Ni4Au in Immm, no. 71 by PBEsol => magnetization M 0.44 Bohr magnetons per atom
Mn2GeBr6 in C2/m, no. 12 by PBEsol+SOC => magnetization M 1.11 Bohr magnetons per atom